DFT results

Calculations on the reaction SiHCl3(g) → SiCl3* + H* (dissociative adsorption) at two neighbouring rebonded atoms at a step's foot (bare Si and bare Si) on Si(001)-(2×1) with SB steps having rebonded edges and H passivation away from the reaction site (4.73 nm² cell) with transition-state theory on RPBE//r2SCAN+rVV10 (remark: r2SCAN+rVV10 missed its lab check on barriers) yield a log10 of the rate in s⁻¹ per unoccupied site for gas-phase reactant at 1 Torr crossing the barrier at 400 °C of -0.3, a log10 of the rate in s⁻¹ per unoccupied site for gas-phase reactant at 1 Torr crossing the barrier at 600 °C of 0.2, a log10 of the rate in s⁻¹ per unoccupied site for gas-phase reactant at 1 Torr crossing the barrier at 800 °C of 0.6 and a log10 of the rate in s⁻¹ per unoccupied site for gas-phase reactant at 1 Torr crossing the barrier at 1000 °C of 0.9.
Calculations on the etch step (*O)SiF3 + CF2(g) → SiF3-CF2-*O (CF2 inserting into the Si-O back bond; once the site has reacted with 2 HF) on α-cristobalite SiO2(101) at a single-silanol coverage of 4.9 groups/nm² (1.63 nm² cell) with transition-state theory on HSE06-D3(BJ)//r2SCAN+rVV10 with a ωB97M-V cluster correction (remark: r2SCAN+rVV10 missed its lab check on barriers) yield a log10 of the forward rate per vacant site (s⁻¹) from the gas at a reactant partial pressure of 1 Torr and 25 °C of -13.8, a log10 of the forward rate per vacant site (s⁻¹) from the gas at a reactant partial pressure of 1 Torr and 250 °C of -7.9, a log10 of the forward rate per vacant site (s⁻¹) from the gas at a reactant partial pressure of 1 Torr and 600 °C of -4.6, a common logarithm of the rate coefficient in s⁻¹ for crossing the barrier from the adsorbed state at 25 °C of -7.3, a common logarithm of the rate coefficient in s⁻¹ for crossing the barrier from the adsorbed state at 250 °C of 0.5 and a common logarithm of the rate coefficient in s⁻¹ for crossing the barrier from the adsorbed state at 600 °C of 4.6.